First-principles data

We ran r2SCAN on ScRu3Al2 in Cmmm, orthorhombic and found that its real permittivity ε′ at 633 nm is -0.31.

We ran r2SCAN on Zr3Ni20B6 in Fm-3m and found that its real permittivity ε′ at 633 nm is 0.31.